First-principles data

## hexagonal Hf$_{3}$P$_{2}$S$_{3}$ (P$\bar{6}$2m)
GGA-PBEsol results
lowest optical phonon at the zone centre (negative if imaginary): 39.93 cm⁻¹

## monoclinic Al$_{2}$TaNbO$_{8}$ (C2/m)
MACE-MPA-0 (machine-learned potential) results
lowest optical phonon at the zone centre (negative if imaginary): -63.84 cm⁻¹

## trigonal Cu$_{2}$ScGaO$_{4}$ (P$\bar{3}$m1)
SevenNet-l3i5+D3(BJ) (machine-learned potential) results
lowest optical phonon at the zone centre (negative if imaginary): 49.20 cm⁻¹

## Li2CuBi (Fm-3m)
GGA-PBE results
lowest optical phonon at the zone centre (negative if imaginary): 65.17 cm⁻¹

## orthorhombic Ga$_{4}$As$_{3}$Sb (Pmm2)
GFN1-xTB (tight binding) results
lowest optical phonon at the zone centre (negative if imaginary): 37.93 cm⁻¹

## TiSe$_{2}$, 2D slab, on the lattice of TiS2
SevenNet-0 (machine-learned potential) results
lowest optical phonon at the zone centre (negative if imaginary): 104.1 cm⁻¹

## tetragonal SnSi$_{2}$ (I$\bar{4}$m2)
MACE-MPA-0 (machine-learned potential) results
lowest optical phonon at the zone centre (negative if imaginary): 73.98 cm⁻¹

## hexagonal CdTe
GGA-PBEsol results
lowest optical phonon at the zone centre (negative if imaginary): 26.97 cm⁻¹

## CaMn2S3 (P-3m1)
PET-OMat-S (machine-learned potential) results
lowest optical phonon at the zone centre (negative if imaginary): 92.75 cm⁻¹

## Zr3Ni3Sb4 (I-43d), at 2.5 GPa
GGA-PBEsol results
lowest optical phonon at the zone centre (negative if imaginary): 92.53 cm⁻¹

## GeS, 2D slab, -1.2% uniaxial strain in its plane, at right angles to a shortest lattice vector
GGA-PBEsol results
lowest optical phonon at the zone centre (negative if imaginary): 82.82 cm⁻¹

## ZrTaNb2N4 (P3m1)
PET-MAD-S 1.6 (machine-learned potential) results
lowest optical phonon at the zone centre (negative if imaginary): 103.5 cm⁻¹

## TiSi4C4Sn (P3m1)
PET-MAD-S 1.6 (machine-learned potential) results
lowest optical phonon at the zone centre (negative if imaginary): -33.20 cm⁻¹

## wurtzite AlSb (P63mc)
PET-OMat-S+D3(BJ) (machine-learned potential) results
lowest optical phonon at the zone centre (negative if imaginary): 43.75 cm⁻¹

## monoclinic SnZn$_{2}$SeTe$_{2}$ (Cm)
MACE-MPA-0 (machine-learned potential) results
lowest optical phonon at the zone centre (negative if imaginary): 18.05 cm⁻¹

## tetragonal Ge$_{2}$Si (I$\bar{4}$m2)
rev-vdW-DF2 results
lowest optical phonon at the zone centre (negative if imaginary): 78.16 cm⁻¹